Simulation summary

[HSE06@PBE] Li3Na3Cl4I2 (110) surface (P2/m), film thickness 6.9 Å: calculated smallest direct gap = 5.057 eV
[HSE06@PBE] SnGeO4 (I41md), (110) surface, 4.6 Å film: calculated smallest direct gap = 3.728 eV
[HSE06 hybrid DFT] Ti2PbBaO6 (I4mm): calculated band gap = 3.18 eV
[HSE06@PBE] SnSiO4 (P-421m), (100) surface, 4.5 Å film: ionization energy = 9.33 eV
[DFT (PBE)] In3As2Sb (Imm2): calculated band gap = 0.00 eV
[DFT (PBEsol)] AlGaNAs (P3m1): density of states within about 0.2 eV of the Fermi level = 0.105 states/eV per atom
[PBE+D3] Al2In2AsPSb2 (Pmm2): calculated gap between filled and empty levels = 0.180 eV
[r2SCAN meta-GGA] Si2GeSn (P-4m2), neutral Si-on-Sn antisite defect (SiSn), 32-atom host supercell: mean outward shift of the defect site's first shell of neighbours = -0.174 Å, largest shift of a host atom = 0.175 Å
[PET-OMat-S (machine-learned potential)] CdSbS2Cl (001) surface (Pnma), film thickness 19.2 Å: surface energy = 0.22 J/m²
[DFT (PBEsol)] AlGa3O6 (Cm) (remark: doubtful): hole mass (harmonic mean over directions) = 3.389 m_e
[r²SCAN+D3(BJ)] Au3Ag3In2 (P2), neutral Ag vacancy (site 1 of 3), 32-atom cell: density of states within about 0.4 eV of the Fermi level = 0.278 states/eV per atom
[DFT (PBEsol)] AlInZnO4 (11-20) surface (R3m), film thickness 6.6 Å (remark: doubtful: it includes the strain energy of another functional's geometry): surface energy = 1.35 J/m²
[DFT (PBEsol)] Tl3Br2I (11-20) surface (P-6m2), film thickness 4.5 Å: surface energy = 0.12 J/m²
[PBE+D3(BJ)] Al3NO3 (R-3m), C incorporated on the N sublattice (CN), 1/4 substitution: net spin moment of the cell = 1 μB, largest spin moment on one atom = 0.360 μB
[DFT (PBEsol)] Zr4CAs4 (I4/mmm): volume = 25.7 Å³ per atom
[DFT (PBEsol)] Sn3SeTe2 (P-3m1), (11-20) surface, 8.7 Å film: electron affinity = 4.05 eV